First-principles data

formula	system	functional	Co-Cl distance (reacting bond in the first reactant) [Å]	Co-Cl Mayer bond order (reacting bond in the first reactant)	Hirshfeld charge on the Co in the first reactant [e]	H-N distance (reacting bond in the second reactant) [Å]	H-N Mayer bond order (reacting bond in the second reactant)
gas-phase protolysis Co(tmeda)Cl2 + (CH3)2NNH2 → Co(CH3N(CH3)NH)(tmeda)Cl + HCl	tmeda: tetramethylethylenediamine	ωB97X-D3(BJ)	2.21	0.85	0.26	1.01	0.99